Simulation summary

GGA-PBEsol gives cubic Fe2MnV3C [#227] a resistivity at 300 K of a square wire 8 nm wide of 187.8 μΩ cm.